Simulation summary

Within PBE, a (11-20)-oriented rhombohedral AlIn4N2Sb3 surface (R3m) (8.3 Å film) is found to have an average nearest-neighbor distance ⟨dNN⟩ of 2.392 Å, a z_max − z_min of the slab's atomic positions of 7.802 Å and a minimum atomic pair distance r_min of 2.117 Å.
Within PBE, a (010)-oriented orthorhombic ordered WSi0.5Ge1.5 surface (Amm2) (9.4 Å film) is found to have an average nearest-neighbor distance ⟨dNN⟩ of 2.571 Å, a z_max − z_min of the slab's atomic positions of 7.471 Å and a minimum atomic pair distance r_min of 2.524 Å.
Within PBE, a (11-20)-oriented hexagonal In2P2Sr surface (P63/mmc) (8.3 Å film) is found to have an average nearest-neighbor distance ⟨dNN⟩ of 2.628 Å, a z_max − z_min of the slab's atomic positions of 6.319 Å and a minimum atomic pair distance r_min of 2.484 Å.
Within PBE, a (001) film of NiSi (about 11 Å thick, with Co for the outermost Ni) is found to have an average nearest-neighbor distance ⟨dNN⟩ of 2.312 Å, a thickness between the outermost atoms of 9.879 Å and a separation between a replacement atom and the closest atom in the rest of the thin film of 2.222 Å.
The (110) surface of bcc Fe (Im-3m) (7.9 Å film) was studied in PBEsol, where its average nearest-neighbor distance ⟨dNN⟩ equals 2.411 Å, its z_max − z_min of the slab's atomic positions equals 5.912 Å and its minimum atomic pair distance r_min equals 2.411 Å.
a (11-20)-oriented anti-CdCl2-type CY2 surface (7.2 Å film) was studied in PBE, where its average nearest-neighbor distance ⟨dNN⟩ equals 2.291 Å, its z_max − z_min of the slab's atomic positions equals 5.372 Å and its minimum atomic pair distance r_min equals 2.284 Å.
Within PBEsol, a (11-20)-oriented trigonal ordered CdS0.5Te0.5 surface (P3m1) (8.7 Å film) is found to have an average nearest-neighbor distance ⟨dNN⟩ of 2.548 Å, a z_max − z_min of the slab's atomic positions of 7.502 Å and a minimum atomic pair distance r_min of 2.447 Å.
Within PBEsol, a (001)-oriented orthorhombic NbSi6Ta2 surface (C222) (6.6 Å film) is found to have an average nearest-neighbor distance ⟨dNN⟩ of 2.592 Å, a z_max − z_min of the slab's atomic positions of 4.511 Å and a minimum atomic pair distance r_min of 2.544 Å.